r2SCAN meta-GGA gives HMnOBr [Cmc21] a net spin moment of 0.00 μB/atom.
rVV10 predicts that P4SO6 [P21/c] (pressurized to 2 GPa) has a volume of 14.6 Å³ per atom.